Simulation summary

an N vacancy with added H near the interface of Si3N4 on Si(001), 3.7 Å into the amorphous Si3N4 from interface 1 by DFT (r2SCAN) (remark: one site in one model; one charge is only metastable; the same calculation in HSE06 missed its lab check) → ε(0/-1) − E$_{VBM}$, Si 2.07 eV
amorphous In-Zn-O with In:Zn = 1:1, O atom (bonded to 1 In and 2 Zn; 3.93 Å from the defect) at an O vacancy (charge 0; the missing O was bonded to 1 In and 2 Zn; nearest metals Zn at 1.4 Å, Zn at 1.7 Å, In at 1.9 Å, Zn at 3.4 Å and Zn at 3.5 Å) by LAK on r²SCAN geometries (remark: such values missed their lab check; a learned potential made the glass) → ¹⁷O quadrupolar coupling constant C_Q 4.84 MHz
•Si≡Si3 defect near the HfO$_2$/Si(001) interface, 0.6 Å into the Si from interface 1, the upper (001) face of Si against HfO2, total charge 0, reaction: Si• + HCl → Si-Cl + H by DFT (r2SCAN) (remark: one path at one site in one model; the bonds that change differ from those named; the released atom ends up bonded, not free; more than one step, with one saddle converged; not checked against measurements) → energy of the transition state with respect to the neutral dangling bond plus free HCl 1.09 eV
wurtzite GaN (space group P63mc), Fe on Ga's site next to In on Ga's site, net spin 4 μB at charge +1 and 5 μB at charge 0 by hybrid DFT (HSE06) (remark: from an extrapolated curve; such barriers missed their lab check, and real ones can be far lower) → ΔE$_b$ for hole capture, q = 0 (classical, from potential energy curves along the configuration coordinate) 0.07 eV, activation barrier for capture of a hole at charge 0, Marcus model 0.08 eV
monoclinic zirconia, manganese atom occupying a zirconium lattice site (Mn$_{Zr}$), charge +2, spin 1/2, about C1 symmetry, nucleus: Mn with 6 O at 1.84 to 2.00 Å, part of the defect and with the most spin by PBEsol on HSE06 geometries (remark: transition-metal guests' couplings missed their lab check; the ground state is unsure; may be spin-contaminated; the orbital term is left out, and may be large) → A$_{iso}$(⁵⁵Mn) -300 MHz, ⁵⁵Mn anisotropic hyperfine coupling b (A∥ = a + 2b) 32.7 MHz
Ga vacancy near the Al$_2$SiO$_5$/GaN(0001) interface, 1.5 Å into the GaN from interface 2, the N face, (000-1), of GaN against Al2SiO5, at a site bonded to 4 N by hybrid DFT (HSE06) (remark: one site in one model; not converged with the cell's size; this method missed its lab check) → spacing of the (q/q−1) and (q+1/q) charge transition levels, U_eff = ε(q/q−1) − ε(q+1/q), at q = -2 0.94 eV
an extra Mg atom in amorphous silicon oxycarbide with 9% C and no H, charge +2, mean over cells' lowest sites by DFT (r2SCAN) (remark: this method missed its lab check; the glass is a bond-switching model) → NN distance around Mg 1.95 Å
(101) face of alpha-cristobalite SiO$_2$ carrying 4.9 hydroxyls per square nanometre as single silanols, Zn atom (bonded to 2 O of the surface) of the adsorbed product of the step O-ZnCl* + H → O-Zn* + HCl (earlier: ZnCl2 binds at O-H and loses Cl as HCl), coverage 0.61 per nm² by HSE06 ΔSCF on r²SCAN+rVV10 geometries (remark: its lab check passed, but had no case like this; its calibration, in a metal, may not carry over; the product may have lower forms; about the mean of a spin-split line) → Zn 2p3/2 BE (vs. E$_{vac}$ of the adsorbate-free surface, one-point calibration to experiment) 1028.75 eV
wurtzite GaN with Ca on 8.33% of the cation sites and Si on 8.33% of the cation sites, (0001) film at 0% biaxial strain, one quasi-random Ga40Ca4Si4N48 cell, single domain by r²SCAN+rVV10 (remark: not checked against measurements) → piezoelectric tensor element e33 0.80 C/m2, piezoelectric tensor element e31 -0.40 C/m2, piezoelectric tensor element e15 -0.35 C/m2, effective thin-film piezoelectric coefficient e$_{31}$,f -0.65 C/m2
α-quartz GeO2 (space group P3121), Y on Ge's site, net spin 1 μB at charge 0 and 0 μB at charge -1 by hybrid DFT (HSE06) (remark: the same atoms are lower as another defect; one vibration describes it poorly; such values missed their lab check) → mean number of phonons emitted (Huang–Rhys factor) on relaxing in charge state 0 from the charge -1 geometry 52, effective mode energy in charge state 0, one-dimensional 0/-1 configuration coordinate 16 meV, mean number of phonons emitted (Huang–Rhys factor) on relaxing in charge state -1 from the charge 0 geometry 88, effective mode energy in charge state -1, one-dimensional 0/-1 configuration coordinate 20 meV, emission linewidth at 0 K for electron capture by the 0 charge state 0.47 eV
6-coordinate surface site on α-AlF$_3$(01$\bar{1}$2), reaction Al(acac)* + F* + Hacac(g) → Al(acac)2* + HF(g) at a top Al atom (originally bonded to 6 F), 1.92 nm² cell by r²SCAN+rVV10 (remark: not checked against measurements; a state may be metastable) → reaction energy of the ligand uptake step -0.09 eV
B_1 on clean TiC(100) by transition-state theory on RPBE with r²SCAN+rVV10's prefactor (remark: the same calculation in r2SCAN+rVV10 missed its lab check on barriers) → rate constant k$_{hop}$(25 °C) per path, easiest direction 6.6e-12 s⁻¹, rate constant k$_{hop}$(100 °C) per path, easiest direction 5.8e-07 s⁻¹, rate constant k$_{hop}$(250 °C) per path, easiest direction 0.26 s⁻¹, rate constant k$_{hop}$(400 °C) per path, easiest direction 370 s⁻¹